Within r2SCAN meta-GGA, MgPb2SnTe3S (Pm) is found to have a heat of formation of -0.60 eV atom⁻¹. Within r2SCAN meta-GGA, ordered BeMgS0.5Te1.5 (Pmm2) is found to have a heat of formation of -0.82 eV atom⁻¹.